Formula  Symmetry  Case  Theory  Remark  Surface energy [J/m²]
BaBiFeTiO₆ (111) surface  #26  -  r2SCAN+U  perhaps lowered by a distortion  1.07
Be₂TeSe (320) surface  #33  -  r2SCAN+rVV10  -  0.56
Ho₂Al (102) surface  #62  -  r2SCAN meta-GGA  -  1.33
BaTe₃O₈ (100) surface  #84  -  r2SCAN+rVV10  may be polar  0.97
Hf₂TaAl (001) surface  #63  -  r2SCAN meta-GGA  -  2.09
CoNi₂Be₃ (112̄0) surface  #164  without spin polarization  r2SCAN meta-GGA  -  2.92
SrPbLuTaO6  P21  (110) surface  r2SCAN meta-GGA  -  1.09
TaBe₃ (112̄6) surface  #166  -  r2SCAN meta-GGA  -  3.05
HoGa2  P6/mmm  (11-22) surface  r2SCAN meta-GGA  -  1.28
NaLiMo₂O₂Br₂F₈ (11̄1) surface  #2  -  r2SCAN+rVV10  -  0.23
CsAu4  P-6m2  (0001) surface  r2SCAN+rVV10  -  0.31
TaNb2Mo3  P-3m1  (01-12) surface  r2SCAN meta-GGA  -  2.80
Ga2Al2Sb3As  C2  (11-1) surface  r2SCAN meta-GGA  -  0.62
Rb₆ZnTl₆Sn₆ (101̄1) surface  #148  -  r2SCAN meta-GGA  -  0.18
Sr2LaAlO5  P21/c  (101) surface  r2SCAN meta-GGA  -  1.00
Nb₂TcSe (001) surface  #129  -  r2SCAN meta-GGA  -  0.09
Os₄GaSi₃ (104) surface  #123  -  DFT (PBEsol)  -  2.11
V₂Mo (103) surface  #139  -  r2SCAN meta-GGA  -  2.74
Ba2Mg4Bi3Sb  P3m1  (01-12) surface  r2SCAN meta-GGA  -  0.37
Sc₄TiO₈ (010) surface  #8  -  r2SCAN meta-GGA  -  0.95
AgSn₂Sb₃ (001) surface  #9  -  r2SCAN+rVV10  -  0.54
BaAgP (101̄2) surface  #194  -  r2SCAN+rVV10  -  0.81
Sm₁₁Rh₄Hg₉ (110) surface  #65  -  r2SCAN meta-GGA  -  0.96
MgCd₂ZnSb₄ (100) surface  #4  -  r2SCAN meta-GGA  -  0.42
MgTa9MoGa  P3c1  (10-11) surface  r2SCAN meta-GGA  -  2.51
TiNbN₂ (101̄1) surface  #194  -  r2SCAN meta-GGA  -  2.05
Lu₂Sc₂Te₃Se₂S₂ (010) surface  #2  -  r2SCAN meta-GGA  -  0.34
Pb₂SnGeTe₄ (011) surface  #1  -  r2SCAN meta-GGA  -  0.24
LaBN₂ (101̄) surface  #4  -  r2SCAN meta-GGA  -  1.07
Li₂MgNb₄O₈ (001) surface  #10  -  r2SCAN meta-GGA  may be polar  1.97
AgHg2GaSCl3  P-1  (1-10) surface  r2SCAN meta-GGA  perhaps lowered by a distortion  0.21
In₂W₃O₁₂ (010) surface  #60  -  r2SCAN meta-GGA  -  0.66